First-principles data

crystal	symmetry	case	method	result
Cu2NiSn	No. 59	(100) surface plane, slab: large	the study of adsorption in BEEF-vdW (on RPBE's structures)	BEEF-vdW ensemble spread of the H* binding energy 0.10 eV; BEEF-vdW ensemble spread of the S* binding energy 0.18 eV; BEEF-vdW ensemble uncertainty in the adsorption energy difference between H and S 0.14 eV
Ti7WC8	No. 225	(100) surface plane, slab: large	the study of adsorption in BEEF-vdW (on RPBE's structures)	BEEF-vdW ensemble spread of the H* binding energy 0.10 eV
Pt2AlGe	P21/c	(100) surface, slab: large	the study of adsorption in BEEF-vdW (on RPBE's structures)	BEEF-vdW ensemble spread of the H* binding energy 0.05 eV; BEEF-vdW ensemble standard deviation of the CO adsorption energy 0.14 eV; standard deviation of E_ads(H) − E_ads(CO) over the BEEF-vdW ensemble 0.13 eV
NiSi2	Fm-3m	(111) surface	the study of adsorption in BEEF-vdW (on RPBE's structures)	BEEF-vdW ensemble spread of the H* binding energy 0.11 eV; BEEF-vdW ensemble standard deviation of the CO adsorption energy 0.12 eV; standard deviation of E_ads(H) − E_ads(CO) over the BEEF-vdW ensemble 0.10 eV
Sc2ZrRu2CuAg	No. 107	(001) surface plane, slab: large	the study of adsorption in BEEF-vdW (on RPBE's structures)	BEEF-vdW ensemble spread of the H* binding energy 0.14 eV; BEEF-vdW ensemble standard deviation of the CO adsorption energy 0.30 eV; standard deviation of E_ads(H) − E_ads(CO) over the BEEF-vdW ensemble 0.28 eV
Ti4Ta3GaAlC6	P2/m	(001) surface, slab: large	the study of adsorption in BEEF-vdW (on RPBE's structures)	BEEF-vdW ensemble spread of the H* binding energy 0.11 eV; BEEF-vdW ensemble spread of the N* binding energy 0.36 eV; BEEF-vdW ensemble uncertainty in the adsorption energy difference between H and N 0.28 eV
CmN	No. 225	(100) surface plane, slab: large	the study of adsorption in BEEF-vdW (on RPBE's structures)	BEEF-vdW ensemble spread of the H* binding energy 0.12 eV
Sc10MgZr5Ru10Ag9	No. 79	(001) surface plane, slab: large	the study of adsorption in BEEF-vdW (on RPBE's structures)	BEEF-vdW ensemble spread of the H* binding energy 0.15 eV; BEEF-vdW ensemble standard deviation of the CO adsorption energy 0.09 eV; standard deviation of E_ads(H) − E_ads(CO) over the BEEF-vdW ensemble 0.14 eV
Ti6SiN4	Cmcm	(130) surface	the study of adsorption in BEEF-vdW (on RPBE's structures)	BEEF-vdW ensemble spread of the H* binding energy 0.09 eV
Cu3AsTe4	No. 31	(210) surface plane, slab: large	the study of adsorption in BEEF-vdW (on RPBE's structures)	BEEF-vdW ensemble spread of the H* binding energy 0.07 eV; BEEF-vdW ensemble standard deviation of the CO adsorption energy 0.12 eV; standard deviation of E_ads(H) − E_ads(CO) over the BEEF-vdW ensemble 0.14 eV